Calculated properties

Within DFT-LDA, Sc2GaAlN4 (I-4) is found to have a calculated band gap of 2.67 eV.

Within DFT-LDA, CaPdF6 (Fm-3m) (on the lattice of SrPdF6) is found to have a calculated band gap of 1.75 eV.

orthorhombic Na2CdCl4 (Cmmm) was studied in LAK, where its calculated band gap equals 4.65 eV.

Within HSE, BaCaAu2Bi2 (P-3m1) (on the lattice of BaCaAu2Sb2) is found to have a calculated band gap of 0.00 eV.

orthorhombic Ir3Au (Cmmm) (on the lattice of Pt3Au) was studied in HSE, where its calculated band gap equals 0.00 eV.

orthorhombic SrO2 (Immm) was studied in WC, where its calculated band gap equals 2.20 eV.

Within HSE, Mg2AgInSe4 (I-42m) (at 2 GPa) is found to have a calculated band gap of 2.30 eV.

Within DFT-LDA, cubic MgTiF6 (Fm-3m) is found to have a calculated band gap of 4.64 eV.

Within HSE, hexagonal MoNiGa (P-62m) is found to have a calculated band gap of 0.00 eV.

MnCo2Sn4 (R-3m) was studied in HSE, where its calculated band gap equals 0.00 eV.

NbIrLi (P-62m) was studied in HSE12s, where its calculated band gap equals 0.00 eV.

In experiments on unstrained LaLuO3 (perovskite, Pnma), the optical gap is 5.6 eV. perovskite LaLuO3 (+1% uniaxial strain along [100]) was studied in r2SCAN+SOC, where its calculated band gap equals 4.44 eV.

Within r²SCAN, rhombohedral Mg3Cu3Ge (R-3m) is found to have a calculated band gap of 0.00 eV.

Within HSE, Ge2S2SeTe (P3m1) is found to have a calculated band gap of 0.00 eV.

trigonal SrPbTeO6 (P312) (+1.5% shear strain between [0001] and [11-20]) was studied in HLE17, where its calculated band gap equals 2.26 eV.

tetragonal Al2TeSe4 (I4/m) (at 0.5 GPa) was studied in DD-PBE0, where its calculated band gap equals 2.10 eV.